Computed values

* non-crystalline SiO2 with 4.1 surface OH groups per square nanometer, reaction O-H* + Mo(NMe2)4 → O-Mo(NMe2)3* + HNMe2 (Mo(NMe2)4 = tetrakis(dimethylamido)molybdenum) at a full inhibitor layer of (dimethylamino)trimethylsilane (bound by SiMe3(NMe2) + H* → SiC3H9* + C2H7N; 2.8 per nm²), 1.45 nm² cell, gas at 10 Pa: transition-state theory on optB88-vdW//r2SCAN+rVV10 (remark: not checked against measurements; from a constrained structure, not a true saddle; one patch of a glass that a learned potential made; the slab has a lower form; with estimated vibrations) log10 of the net rate per site in s⁻¹ at 150 °C, ignoring competing reactions -27.4, log10 of the net rate per site in s⁻¹ at 250 °C, ignoring competing reactions -23.1, log10 of the net rate per site in s⁻¹ at 350 °C, ignoring competing reactions -20.2